At the r2SCAN+U level, monoclinic Cs₂NiPuO₆ (space group C2/m) shows a magnetic moment of 0.2 Bohr magnetons per atom. According to r2SCAN+U, cubic Fr₃FeF₆ (space group Fm3̄m) has a magnetic moment of 0.0 Bohr magnetons per atom. At the r²SCAN level, orthorhombic YMnIr (space group Imma) shows a magnetic moment of 0.0 Bohr magnetons per atom. According to r²SCAN, orthorhombic EuMn₂GeN (space group Cmcm) has a magnetic moment of 1.3 Bohr magnetons per atom. At the r2SCAN+U level, monoclinic Rb₂KUBr₈ (space group P2/m) shows a magnetic moment of 0.1 Bohr magnetons per atom. At the r²SCAN level, orthorhombic CrRu₃ (space group Imm2) shows a magnetic moment of 0.0 Bohr magnetons per atom. At the r2SCAN+U+rVV10 level, hexagonal K₃Cr₂Cl₉ (space group P6₃/m) shows a magnetic moment of 0.0 Bohr magnetons per atom. At the r²SCAN level, HfTiMnRu (space group F-43m) shows a magnetic moment of 0.2 Bohr magnetons per atom. At the r2SCAN+U level, rhombohedral PaPu₆O₁₂ (space group R3̄) shows a magnetic moment of 1.5 Bohr magnetons per atom. At the r²SCAN level, monoclinic Y₈PdAg₂ (space group C2/m) shows a magnetic moment of 0.1 Bohr magnetons per atom. According to r2SCAN+U, Fe2As2O7·2H2O (space group P21/c) has a magnetic moment of 0.0 Bohr magnetons per atom. According to r2SCAN+U, triclinic LaNiO₂(O₂) (space group P1̄) has a magnetic moment of 0.0 Bohr magnetons per atom. According to r²SCAN, cubic Co₈RhS₈ (space group Fm3̄m) has a magnetic moment of 0.0 Bohr magnetons per atom. According to r²SCAN, tetragonal NbFe₂Pd₉ (space group P4/mmm) has a magnetic moment of 0.0 Bohr magnetons per atom. According to r²SCAN, tetragonal Mn₃Ir (space group P4/mmm) has a magnetic moment of 1.1 Bohr magnetons per atom. According to r2SCAN+U+rVV10, AgVI3 (space group R-3) has a magnetic moment of 0.6 Bohr magnetons per atom. According to r²SCAN, tetragonal Ba₃CoON₂ (space group P4/mmm) has a magnetic moment of 0.0 Bohr magnetons per atom. According to r²SCAN, tetragonal V₂FeNi (space group P4/mmm) has a magnetic moment of 0.4 Bohr magnetons per atom. According to r2SCAN+U, cubic Ba₂FePtO₆ (space group Fm3̄m) has a magnetic moment of 0.6 Bohr magnetons per atom. According to r2SCAN+rVV10, rhombohedral Ag₆TcBr₁₂ (space group R3̄) has a magnetic moment of 0.0 Bohr magnetons per atom. According to r²SCAN, cubic Sc₆Mg₂O (space group Fm3̄m) has a magnetic moment of 0.1 Bohr magnetons per atom. At the r²SCAN level, tetragonal Hf₄VIr₃ (space group I4/mmm) shows a magnetic moment of 0.1 Bohr magnetons per atom. At the r²SCAN level, orthorhombic CsIrNbO₆ (space group Imma) shows a magnetic moment of 0.0 Bohr magnetons per atom. According to r²SCAN, rhombohedral Zn₃FeCr₈S₁₆ (space group R3m) has a magnetic moment of 0.5 Bohr magnetons per atom.